[hybrid DFT (HSE06)] BaMg4In8 (C2/m): DOS near E_F (about ±0.4 eV) = 0.350 states/eV per atom
[r2SCAN+D3(BJ)] ordered NiTe0.5Se1.5 (R-3m), atomically thin sheet, 1-layer slab: E_form = -0.17 eV per atom